Calculated properties

At the r2SCAN meta-GGA level, RbZn4(BO3)3 (space group P2/c) shows a DOS effective mass m_d* of the conduction band of 0.47 m_e, an effective density of states in the conduction band at 300 K of 8.2e+18 cm^-3, an energy separation to the next conduction band of 0.87 eV, a hole effective mass of 4.0 m_e, a hole density-of-states effective mass of 9.6 m_e and a valence-band effective DOS at 300 K of 7.4e+20 cm^-3. At the r2SCAN meta-GGA level, Ca3Co2Ge7 (space group Cmmm) shows a number of 3d electrons per cobalt atom in filled states of 8.1, an E_F-referenced center of mass of the occupied Co 3d partial DOS of -1.82 eV, a number of 4s electrons per germanium atom in filled states of 1.6, an E_F-referenced center of mass of the occupied Ge 4s partial DOS of -8.50 eV, a number of 4p electrons per germanium atom in filled states of 3.0 and an E_F-referenced center of mass of the occupied Ge 4p partial DOS of -3.04 eV.